Ba4MgS5 (R-3m) by LDA => formation energy from the elements -2.18 eV per atom
AuTlI<sub>2</sub>Br<sub>2</sub> (C2/c, No. 15) by LDA (remark: doubtful: it includes the strain energy of another functional's geometry) => formation energy from the elements -0.57 eV per atom
ZrTiPd (P4/nmm, No. 129) by optPBE-vdW => formation energy from the elements -0.46 eV per atom
Li<sub>6</sub>SbAs (P4/mmm, No. 123), superlattice with 1/1 periodicity by r²SCAN => formation energy from the elements -0.77 eV per atom
Co<sub>3</sub>NiMn<sub>4</sub> (Im-3m, No. 229) by LDA => formation energy from the elements 0.18 eV per atom
Hf<sub>5</sub>W (P4/mmm, No. 123) by optB86b-vdW => formation energy from the elements 0.11 eV per atom
Zr<sub>3</sub>TiBi<sub>2</sub>P<sub>2</sub> (P3m1, No. 156) by SevenNet-l3i5 (machine-learned potential) => formation energy from the elements -0.97 eV per atom
TiAuAl (P63/mmc) by TPSS => formation energy from the elements -0.49 eV per atom
Ti2GaN (P63/mmc) by LDA => formation energy from the elements -1.48 eV per atom
La<sub>4</sub>CoIr<sub>3</sub>Ge<sub>4</sub> (I-42m, No. 121) by HSE => formation energy from the elements -0.90 eV per atom
cadmium indium selenide (I422, No. 97) by BEEF-vdW => formation energy from the elements -0.35 eV per atom
NiRu3 (C2/m) by GGA-PBEsol => formation energy from the elements 0.15 eV per atom
TiNb2Si6 (C222) by HSE (remark: doubtful: it includes the strain energy of another functional's geometry) => formation energy from the elements -0.62 eV per atom
TiAs2S6 (R3) by PET-OMAD-S+D3(BJ) (machine-learned potential) => formation energy from the elements -0.42 eV per atom
chalcopyrite AGS by r²SCAN => formation energy from the elements -0.65 eV per atom; vs experimental value: formation enthalpy = -302.8 kJ/mol (298 K, EMF)
Ga<sub>3</sub>AlN<sub>2</sub>Sb<sub>2</sub> (Cmm2, No. 35) by PET-OMAD-S (machine-learned potential) => formation energy from the elements -0.06 eV per atom
Cs<sub>2</sub>PtF<sub>2</sub>Br<sub>2</sub> (Pmm2, No. 25) by SevenNet-0 (machine-learned potential) => formation energy from the elements -1.65 eV per atom
CaSnS<sub>2</sub> (P4/nmm, No. 129), starting structure Pmn2_1 by GGA-PBEsol => formation energy from the elements -1.33 eV per atom
Sr<sub>4</sub>Ag<sub>3</sub>AuP<sub>2</sub>Sb<sub>2</sub> (Imm2, No. 44) by GGA-PBEsol => formation energy from the elements -0.77 eV per atom
CsIn<sub>4</sub>I<sub>5</sub> (I4/m, No. 87) by SG4 (remark: doubtful: it includes the strain energy of another functional's geometry) => formation energy from the elements -0.64 eV per atom
ZnSbS3 (C2/m) by r²SCAN+rVV10+SOC => formation energy from the elements -0.35 eV per atom
Ga<sub>4</sub>In (C2/m, No. 12) by HSE (remark: doubtful: it includes the strain energy of another functional's geometry) => formation energy from the elements 0.05 eV per atom
GeSb<sub>2</sub>STe<sub>3</sub> (R3m, No. 160) by LDA (remark: doubtful: it includes the strain energy of another functional's geometry) => formation energy from the elements -0.16 eV per atom
HfV<sub>2</sub>B<sub>6</sub> (P6/mmm, No. 191) by OFR2 => formation energy from the elements -0.77 eV per atom